r2SCAN+rVV10 run on chlorinated m-HfO2(-111), Cl areal density 9.2 × 10¹⁴ cm⁻², reaction Hf* + Cl* + HCOOH(g) → Hf(HCOO)* + HCl(g) at a top Hf atom (originally bonded to 4 O and 3 Cl), surface area of 1.31 nm² per cell (remark: not checked against measurements; a state may be metastable; includes the strain of a crowded layer; may include a rearrangement of the surface) finished: reaction energy of the ligand's uptake = -0.75 eV
RPBE//r2SCAN+rVV10 run on InF3(01-12) slab, reaction In* + F* + HCOOH(g) → In(HCOO)* + HF(g) at a top In atom (originally bonded to 6 F), surface area of 1.17 nm² per cell (remark: not checked against measurements) finished: reaction energy of the ligand's uptake = -0.30 eV
ωB97M-V//r2SCAN+rVV10 run on unmodified (10-10) surface of B4-type (wurtzite) ZnO, reaction Zn* + Hacnac(g) → Zn(acnac)* + H* (on O) (acnac = 4-iminopent-2-en-2-olate) at a top Zn atom (originally bonded to 3 O), surface area of 1.34 nm² per cell (remark: not checked against measurements) finished: reaction energy of the ligand's uptake = -2.23 eV
ωB97M-V//r2SCAN+rVV10 run on ZnF2(110), reaction Zn(hfac)* + F* + Hhfac(g) → Zn(hfac)2* + HF(g) at a top Zn atom (originally bonded to 5 F), 1.65 nm² cell (remark: not checked against measurements; a state may be metastable) finished: reaction energy of the ligand's uptake = 0.45 eV
RPBE//r2SCAN+rVV10 run on clean α-Al2O3(0001) surface, reaction Al(dmae)* + Hdmae(g) → Al(dmae)2* + H* (on O) (dmae = 2-dimethylaminoethoxide) at a top Al atom (originally bonded to 3 O), surface area of 1.37 nm² per cell (remark: not checked against measurements; crowded by its periodic images) finished: reaction energy of the ligand's uptake = -1.53 eV
r2SCAN+rVV10 run on amorphous HfF4, reaction Hf(C2H5)2* + F* + C2H6(g) → Hf(C2H5)3* + HF(g) at a top Hf atom (originally bonded to 6 F), 1.39 nm² cell (remark: not checked against measurements; one site of one small amorphous model) finished: reaction energy of the ligand's uptake = 2.95 eV
HSE06-D3(BJ)//r2SCAN+rVV10 run on non-crystalline SiO2 with 4.1 F atoms per square nanometre, reaction Si* + F* + Hhfac(g) → Si(hfac)* + HF(g) at a top Si atom (originally bonded to 3 O and 1 F), surface area of 1.45 nm² per cell (remark: not checked against measurements; one patch of a glass that a learned potential made) finished: reaction energy of the ligand's uptake = 0.72 eV
ωB97M-V//r2SCAN+rVV10 run on clean monoclinic HfO2(-111) surface, reaction Hf(hfac)2* + Hhfac(g) → Hf(hfac)3* + H* (on O) at a top Hf atom (originally bonded to 6 O), surface area of 1.31 nm² per cell (remark: not checked against measurements; a state may be metastable; crowded by its periodic images; the last uptake includes an O atom's return to its site) finished: reaction energy of the ligand's uptake = 0.03 eV
ωB97M-V//r2SCAN+rVV10 run on α-AlF3(01-12) at its fivefold site, reaction Al* + N2H4(g) → Al(N2H4)* at a top Al atom (originally bonded to 5 F), 1.92 nm² cell (remark: not checked against measurements) finished: reaction energy of the ligand's uptake = -2.47 eV
r2SCAN+rVV10 run on (110)-oriented rutile TiO2 with a bare surface, reaction Ti* + CH3OH(g) → Ti(OCH3)* + H* (on O) at a top Ti atom (originally bonded to 5 O), surface area of 1.15 nm² per cell (remark: not checked against measurements; sensitive to the slab's thickness) finished: reaction energy of the ligand's uptake = -1.53 eV
rev-vdW-DF2//r2SCAN+rVV10 run on HfOF2 in amorphous form, reaction HfCl* + F* + SiCl4(g) → HfCl2* + SiFCl3(g) at a top Hf atom (originally bonded to 6 F), surface area of 1.39 nm² per cell (remark: not checked against measurements; one site of one small amorphous model) finished: reaction energy of the ligand's uptake = -0.23 eV
ωB97M-V//r2SCAN+rVV10 run on clean In2O3(111) surface of the bixbyite phase, reaction In(CF3COO)* + CF3COOH(g) → In(CF3COO)2* + H* (on O) at a top In atom (originally bonded to 5 O), surface area of 1.78 nm² per cell (remark: not checked against measurements; a state may be metastable) finished: reaction energy of the ligand's uptake = -1.10 eV